First-principles data

formula  symmetry  system  functional  remark  result
BaZnGe  P6_3/mmc, #194  (10-11) slab, terminated by half a layer of Ba over Zn  r²SCAN  -  azimuthally averaged tensile surface stress 0.4 N/m
Li2PuI6  P-31m  -  r2SCAN+rVV10  -  energy of exfoliation 12.1 meV/Å^2; exfoliation energy E_exf 63 meV per atom; monolayer ionization energy 6.73 eV
Ag2SnSe2S  Cmc2_1, #36  Sb-on-Sn substitution  r2SCAN+rVV10 with HSE06 band edges  further charges may be stable  (+1/-1) CTL above the VBM 0.30 eV; (+1/-1) CTL below the CBM 0.51 eV
theta-alumina  -  Hf-on-Al substitution neighboring a Si-on-Al substitution  PBE0  -  complex binding energy for (Hf_Al–Si_Al)^+2 from Hf_Al^+1 + Si_Al^+1 (isolated defects minus complex) -0.42 eV; complex binding energy for (Hf_Al–Si_Al)^0 from Hf_Al^-1 + Si_Al^+1 (isolated defects minus complex) 1.32 eV; complex binding energy for (Hf_Al–Si_Al)^-1 from Hf_Al^-1 + Si_Al^0 (isolated defects minus complex) 1.50 eV; complex binding energy for (Hf_Al–Si_Al)^-2 from Hf_Al^-1 + Si_Al^-1 (isolated defects minus complex) 1.34 eV